When the (010) surface of Cd2ZnS2Se (Cm) (6.0 Å film) is calculated with LDA, the electron affinity (EA) is 4.22 eV.